Computed values

## TiPt2Ga (Pmmn, orthorhombic), neutral vacant Ga site, pure-element reservoirs, 32-atom supercell
r2SCAN results
E_f: 1.12 eV

## Ba3CaTe4 (P2/c, monoclinic), neutral Ba self-interstitial, pure-element reservoirs, 32-atom supercell
r2SCAN+D4 results
remark: doubtful: it includes the strain energy of another functional's geometry
E_f: 1.70 eV

## Sc2GeO5 (C2/c, monoclinic), neutral vacant O site (site 7 of 8), pure-element reservoirs, 48-atom supercell
MACE-MPA-0 (machine-learned potential) results
E_f: 5.65 eV

## Ag2Al (P-62m, hexagonal), neutral Al self-interstitial, supercell size: 27 atoms, chemical potential limit: Al-rich
r2SCAN results
E_f: 3.28 eV

## Ta4Nb4CN3 (P3m1, trigonal), neutral C self-interstitial, pure-element reservoirs, 48-atom supercell
r2SCAN results
E_f: -0.85 eV

## Ti4CuAl (P4/mmm, tetragonal), neutral Cu antisite on the Ti site (next to 4 Al and 8 Ti), pure-element reservoirs, 24-atom supercell
MACE-MPA-0 (machine-learned potential) results
E_f: 0.66 eV

## La3Pd2Ag (R-3c, rhombohedral), neutral La antisite on the Ag site, pure-element reservoirs, 24-atom supercell
PET-MAD-S 1.6 (machine-learned potential) results
E_f: 1.34 eV

## Mg14YSn (P-6m2), neutral Mg vacancy (next to 10 Mg and 2 Y), 32-atom cell, from the pure elements
r2SCAN results
E_f: 1.26 eV

## Cs2AsBr5 (I4mm, tetragonal), neutral vacant Br site (site 2 of 2), pure-element reservoirs, 32-atom supercell
mBEEF results
remark: doubtful: it includes the strain energy of another functional's geometry
E_f: 1.56 eV

## CaCoGa4 (Pmma, orthorhombic), neutral vacant Co site, pure-element reservoirs, 24-atom supercell
HSE06 results
remark: doubtful: it includes the strain energy of another functional's geometry
E_f: 0.70 eV

## BaScIrO6 (P312, trigonal), neutral vacant O site, pure-element reservoirs, 27-atom supercell
LDA results
remark: doubtful: it includes the strain energy of another functional's geometry
E_f: 2.00 eV

## Pd13In3 (Amm2, orthorhombic), neutral vacant Pd site (site 4 of 7), supercell size: 32 atoms, chemical potential limit: Pd-rich
PBEsol results
E_f: 1.55 eV

## Sc5Pd4Zn (P4/mmm, tetragonal), neutral vacant Zn site, pure-element reservoirs, 40-atom supercell
PET-OMAD-S (machine-learned potential) results
E_f: 1.58 eV

## Ga2Al3P5 (I-4m2, tetragonal), neutral Ga antisite on the Al site (site 2 of 2), pure-element reservoirs, 50-atom supercell
PBEsol+D3(BJ) results
remark: doubtful: it includes the strain energy of another functional's geometry
E_f: 0.30 eV

## Ti4N2PSb (P-6m2, hexagonal), neutral Ti antisite on the Sb site, pure-element reservoirs, 32-atom supercell
HSE06 results
remark: doubtful: it includes the strain energy of another functional's geometry
E_f: 0.47 eV

## Al6P4AsSb (Pm, monoclinic), neutral vacant P site (site 2 of 4), pure-element reservoirs, 48-atom supercell
HSE06 results
remark: doubtful: it includes the strain energy of another functional's geometry
E_f: 4.64 eV